1. Au4NiCd [P4/mmm]: MACE-MPA-0 (machine-learned potential) (remark: without LO-TO splitting) highest phonon wavenumber at q = 0 (without LO–TO splitting) 163 cm-1
2. rock-salt TlCl [Fm-3m], -2% biaxial strain in the (110) plane: GAM (remark: without LO-TO splitting) highest phonon wavenumber at q = 0 (without LO–TO splitting) 79 cm-1 [measured: unstrained TlCl (Pm-3m): zone-centre TO phonon = 63 cm⁻¹ (infrared reflectivity oscillator fit)]
3. Zn2HfSe4 [I-42m]: GGA-PBEsol (remark: without LO-TO splitting) highest phonon wavenumber at q = 0 (without LO–TO splitting) 235 cm-1
4. HfSnPtTe6 [Cm]: MACE-MPA-0 (machine-learned potential) (remark: without LO-TO splitting) highest phonon wavenumber at q = 0 (without LO–TO splitting) 157 cm-1
5. Cu2ZnSiS4 [Ama2]: MACE-MPA-0 (machine-learned potential) (remark: without LO-TO splitting) highest phonon wavenumber at q = 0 (without LO–TO splitting) 488 cm-1
6. Ir3Pd [Pmmn]: PET-OMat-S (machine-learned potential) (remark: without LO-TO splitting) highest phonon wavenumber at q = 0 (without LO–TO splitting) 208 cm-1
7. Ba4Mg3Cu [P4/mmm]: PET-OMAD-S (machine-learned potential) (remark: without LO-TO splitting) highest phonon wavenumber at q = 0 (without LO–TO splitting) 183 cm-1
8. CaIrAlO6 [P-31c]: SevenNet-0 (machine-learned potential) (remark: without LO-TO splitting) highest phonon wavenumber at q = 0 (without LO–TO splitting) 666 cm-1